- fluorinated ZnO(10-10) (wurtzite, rearranged, with F) following O → 2 F substitution at 2.2 sites/nm², 1.34 nm² surface cell: r2SCAN+rVV10 (remark: a rebuilt layer, which a real surface needn't reach; from a provisional projection) bond-averaged F–Zn ICOHP for added F with 3-fold Zn coordination and at least one bonded Zn more than 0.6 Å above it -1.11 eV, average ICOBI(F–Zn) (added F bound to 3 Zn, one or more of which sit over 0.6 Å above it) 0.12